Calculated properties

Formula	Space group	Case	Functional	Remark	Result
Co	P63/mmc	free-standing 0.58 nm diameter [0001] nanowire, 10 atoms per repeat, 300 K, current along the wire	RPBE on rescaled PBEsol geometries	not checked against measurements; a lower magnetic state may have been missed	Sharvin conductance at a Fermi-level offset of -0.2 eV 4.82 G₀; Sharvin conductance at a Fermi-level offset of -0.1 eV 5.12 G₀; Sharvin conductance at a Fermi-level offset of +0.1 eV 5.30 G₀; Sharvin conductance at a Fermi-level offset of +0.2 eV 6.12 G₀
Ir	Fm-3m	free-standing 1.23 nm diameter [100] nanowire, 32 atoms per repeat, 300 K, current along the wire	RPBE on rescaled r2SCAN geometries	not checked against measurements	ballistic conductance 15.5 G₀; specific ballistic conductance G<sub>b</sub>/A 0.991 ×10¹⁵ S/m²; ballistic conductance per unit area relative to bulk 0.493; σ/σ<sub>bulk</sub> (same constant τ) 0.224
IrAl	Pm-3m	free-standing wire, 1.17 nm across and running along [100],, 24 atoms per repeat, as Al12Ir12, 300 K, current along the wire	r²SCAN	not checked against measurements	Sharvin conductance at a Fermi-level offset of -0.2 eV 12.1 G₀; Sharvin conductance at a Fermi-level offset of -0.1 eV 11.4 G₀; Sharvin conductance at a Fermi-level offset of +0.1 eV 11.9 G₀; Sharvin conductance at a Fermi-level offset of +0.2 eV 12.0 G₀
PtAl	P2<sub>1</sub>3	free-standing wire, 0.87 nm across and running along [100],, 20 atoms per repeat, as Al10Pt10, 300 K, current along the wire	PBEsol + non-self-consistent spin-orbit coupling on rescaled r2SCAN geometries	not checked against measurements	ballistic conductance 2.15 G₀; specific ballistic conductance G<sub>b</sub>/A 0.281 ×10¹⁵ S/m²; ballistic conductance per unit area relative to bulk 1.42; σ/σ<sub>bulk</sub> (same constant τ) 0.692
WSi<sub>2</sub>	I4/mmm	free-standing wire, 1.26 nm across and running along [100],, 30 atoms per repeat, as W10Si20, 300 K, current along the wire	RPBE on rescaled r2SCAN geometries	not checked against measurements	ballistic conductance 5.48 G₀; specific ballistic conductance G<sub>b</sub>/A 0.332 ×10¹⁵ S/m²; ballistic conductance per unit area relative to bulk 2.54; σ/σ<sub>bulk</sub> (same constant τ) 0.935
RhAl	Pm-3m	free-standing 0.57 nm diameter [111] nanowire, 10 atoms per repeat, as Al5Rh5, 300 K, current along the wire	PBEsol on rescaled r2SCAN geometries	not checked against measurements	Sharvin conductance at a Fermi-level offset of -0.2 eV 1.96 G₀; Sharvin conductance at a Fermi-level offset of -0.1 eV 1.85 G₀; Sharvin conductance at a Fermi-level offset of +0.1 eV 2.74 G₀; Sharvin conductance at a Fermi-level offset of +0.2 eV 2.79 G₀
Os	P63/mmc	free-standing 0.73 nm diameter [0001] nanowire, 13 atoms per repeat, 300 K, current along the wire	r²SCAN	not checked against measurements; magnetic here, unlike the bulk, perhaps spuriously; functionals differ widely on its moments; a lower magnetic state may have been missed	ballistic conductance 5.51 G₀; specific ballistic conductance G<sub>b</sub>/A 1.01 ×10¹⁵ S/m²; ballistic conductance per unit area relative to bulk 0.702; σ/σ<sub>bulk</sub> (same constant τ) 0.350; ratio of majority-spin to total ballistic conductance 81 %
NiSi	Pnma	free-standing 1.5 nm diameter [100] nanowire, 76 atoms per repeat, as Ni38Si38, 300 K, current along the wire	PBEsol on rescaled r2SCAN geometries	not checked against measurements; the k-mesh may miscount a channel	ballistic conductance 7.69 G₀; specific ballistic conductance G<sub>b</sub>/A 0.339 ×10¹⁵ S/m²; ballistic conductance per unit area relative to bulk 0.518; σ/σ<sub>bulk</sub> (same constant τ) 0.341